Within r2SCAN meta-GGA, platinum at the coincidence-lattice interface between the (001) faces of Mo and TiN (one solute atom per 0.79 nm², with TiN strained -0.7% and -0.7% to fit a 8:9 surface-cell match at 45° rotation) (remark: not checked against measurements; an idealized interface, with no sites tried inside the TiN) is found to have an E_seg,FS (solute, bulk Mo substitutional site to TiN fracture surface, negative if bound) of 1.31 eV. Within r²SCAN+rVV10, the reaction SiCl2* → SiCl* + Cl* (decomposition of an adsorbed fragment; the group's Cl moves to a surface Si atom that is two bonds from its site) bridging the two atoms of one dimer (Si and Si) on clean Si(001)-(2×1) apart from the reaction site (2.36 nm² surface cell) (remark: a state with two lone dangling bonds may have a lower, spin-polarized form) is found to have a change in zero-point energy on reaction of -0.01 eV. An O atom (bonded to 4 In at 2.14 to 2.27 Å) in non-crystalline In–Ga–Zn oxide with [In]:[Ga]:[Zn] = 3:1:1 (defect-free quenched configuration #2) was studied in HSE06 on r²SCAN geometries (remark: such values missed their lab check; a learned potential made the glass), where its C_Q(¹⁷O) equals 3.06 MHz. Within r2SCAN meta-GGA, monoclinic (P21/c) Hf0.75Zr0.25O2 with Sr on 3.12% of the cation sites and compensating vacancies on 1.56% of the O sites (stress-free, one quasi-random Hf23Zr8SrO63 cell) is found to have an orientationally averaged static dielectric constant, clamped cell of 18.4, a smallest principal component of the clamped static dielectric tensor of 15.4, a middle principal static relative permittivity at fixed strain of 19.3 and a highest principal static k value at fixed strain of 20.6. AuCu3-type Ga3Sc (cell and coordinates from the r²SCAN meta-GGA) was studied in HSE06 + Boltzmann transport with a constant mean free path (remark: not checked against measurements), where its orbital MR (B ⊥ I, Bλ = 100 T nm, three-axis average) equals 1.2 %, its orbital MR (B ⊥ I, Bλ = 1000 T nm, three-axis average) equals 31 %, its orbital magnetoresistance with field parallel to current (average of three axes, B times mean free path = 100 T nm) equals 0.93 % and its orbital magnetoresistance with field parallel to current (average of three axes, B times mean free path = 1000 T nm) equals 18 %. CCCC(ads) → 2 C2(ads) on Al3Ta(110) with Al termination was studied in optB88-vdW//rev-vdW-DF2 (remark: not checked against measurements), where its reaction energy with each species adsorbed separately equals 0.43 eV. the reaction RhCp(CO)2* → Rh(CO)2* + (Cp)* on Rh(111) precovered with 1.3 (Cp) per nm² (surface cell area 1.57 nm²) was studied in RPBE//rev-vdW-DF2 (remark: it may split as it lands; DFT didn't follow the whole path), where its barrier height from the adsorbed reactant to the transition state equals 0.83 eV. The recoil ejection of OH from the surface of rearranged form of amorphous SiO2 with OH (kick along the outward normal to the group OH as a whole, which has 1 O-Si bond to the surface and whose O lies 0.31 Å below the highest atom, 1.45 nm² cell at 0 K) was studied in RPBE on r²SCAN geometries (remark: not checked against measurements; a learned potential made the glass), where its unrelaxed removal energy of neutral OH (all atoms fixed) equals 5.69 eV. an antipolar o-HfO2 (010) film (Pbca, freestanding, 4 cation layers thick) (indices in the a, b, c = 10.0, 5.2, 5.0 Å setting, adsorbate-free) was studied in r²SCAN on r²SCAN+rVV10 geometries (remark: not checked against measurements), where its parent-crystal ΔE vs. bulk monoclinic (P21/c) equals 44.1 meV per cation. Cl-substituted, OH-terminated amorphous InGaZnO4 (rearranged, 6.9 OH nm⁻² replaced) (1.16 nm² surface cell) was studied in r²SCAN+rVV10 (remark: a rebuilt layer, which a real surface needn't reach; one patch of a glass that a learned potential made), where its no. of broken back bonds (whole cell) equals 1. Within LAK with a full core hole on r²SCAN geometries, an O atom (neighbours Ga at 1.82 Å (which has 4 O), Ga at 1.83 Å (4 O), Zn at 2.11 Å (4 O)) in amorphous In-Ga-Zn oxide (In:Ga:Zn = 1:3:2) (defect-free, quenched sample 2, 1 eV broadening, energy scale calibrated to ZnO's measured peak) (remark: not checked against measurements; a learned potential made the glass) is found to have an O K-edge XAS peak cross-section (1st of 4 peaks) of 1.04 Mb, an O K-edge XAS peak cross-section (peak 2 of 4) of 0.90 Mb, a peak absorption cross section σ_peak at the oxygen K edge (3rd peak out of 4) of 0.54 Mb and a maximum cross-section of the 4th of 4 peaks in the O K-edge absorption spectrum of 0.37 Mb. The removal of one surface atom as ZrF4(g) on initially bare monoclinic ZrO2(-111), after replacing 5.3 O per nm² by 2 F each (1.33 nm² cell) was studied in HSE06//r²SCAN+rVV10 (remark: not checked against measurements; an upper bound), where its E_rem, lowest value among the sites found, any ligands sourced from the surface equals 3.54 eV. Within optB88-vdW//r²SCAN+rVV10, a full inhibitor layer of (dimethylamino)trimethylsilane (bound by SiMe3(NMe2) → SiC3H9* + C2H6N*) on Mo(110) with a (2×1) array of threefold-coordinated O adatoms at a coverage of 0.5 ML (1.1 molecules per nm² in a 1.82 nm² surface cell) (remark: r2SCAN+rVV10 missed its lab check on layers' densities and losses; sensitive to the site) is found to have a total reaction energy of the layer divided by its number of molecules of -2.10 eV and a reaction energy for re-adsorption of the most weakly bound molecule of -2.09 eV. An O atom (bonded to 4 In; 3.82 Å from the defect) at interstitial H (charge +1; as a hydroxyl; nearest metals In at 2.9 Å, In at 2.9 Å, In at 2.9 Å, In at 3.1 Å and In at 3.1 Å) in glassy In2O3 was studied in r2SCAN meta-GGA (remark: such values missed their lab check; a learned potential made the glass), where its C_Q(¹⁷O) equals -2.22 MHz and its quadrupole asymmetry parameter η equals 0.88. Within RPBE, ordered B-for-Al substitution (1 per 2 Al sites) in aluminium nitride (P6_3mc) (wurtzite, charge-neutral AlBN2 supercell, space group P3m1, B occupying entire (0001) planes, uniaxial tension along [0001], other stress components relaxed) (remark: not checked against measurements; earlier instabilities weren't tested) is found to have a theoretical tensile strength, taken at the first true-stress peak of 49.8 GPa, an engineering tensile strain at peak stress of 14.1 % and an ideal tensile strength change (σ_alloy − σ_host)/σ_host of 40.3 %. An O vacancy holding one H (charge 0; as H on metal; the missing O was bonded to 2 Ga and 1 Zn; nearest metals Ga at 1.9 Å, Zn at 2.5 Å, Ga at 2.7 Å, Zn at 3.1 Å and Zn at 3.2 Å) in non-crystalline In–Ga–Zn oxide with [In]:[Ga]:[Zn] = 1:1:2 was studied in r2SCAN meta-GGA (remark: not checked against measurements; a learned potential made the glass; this form is never the stable one in HSE06), where its standard deviation of the full EPR spectrum due to In, Ga and H hyperfine splittings equals 83.1 mT, its standard deviation of the complete electron paramagnetic resonance line shape from hyperfine coupling to all indium, gallium and hydrogen nuclei but the single largest contributor equals 5.8 mT and its unpaired-spin participation ratio relative to the cell size (about 160 atoms) equals 0.030.